Al3CuP2Se2 (No. 115), (001) surface plane; band alignment (HSE06, as a correction to r²SCAN+rVV10); min(CBO, VBO) with respect to rutile TiO2 (HSE06): -2.90 eV; CBO vs rutile TiO2 (HSE06): 1.40 eV; HSE06 hole injection barrier from rutile TiO2: -2.90 eV